When Si on Al's site next to a vacancy of N in wurtzite AlN in P63mc (charge +1, spin 1/2, about Cs symmetry, nucleus: Al with 4 N at 1.88 to 1.90 Å, 6.3 Å from the atom with the most spin, mean of 2 alike) is calculated with HSE06, the ²⁷Al nuclear quadrupole coupling constant (NQCC) is 1.54 MHz, the electric field gradient asymmetry parameter is 0.32, the spin density integrated over the atom's Voronoi cell is 0.005 electrons, the s-orbital spin population in the atom's PAW sphere is 0.002 electrons, the p-orbital spin population in the atom's PAW sphere is 0.003 electrons and the integrated d spin density inside the atomic PAW sphere is 0.001 electrons.
When a H_i-Hf_Al pair in theta-alumina (charge -1, spin 1/2, on the Al site with 6 O at a mean 1.93 Å, about Cs symmetry, nucleus: Al with 6 O at 1.86 to 2.06 Å, 3.13 Å from the atom with the most spin, mean of 2 alike) is calculated with r2SCAN on HSE06 geometries, the ²⁷Al nuclear quadrupole coupling constant (NQCC) is 4.90 MHz and the spin density integrated over the atom's Voronoi cell is 0.004 electrons.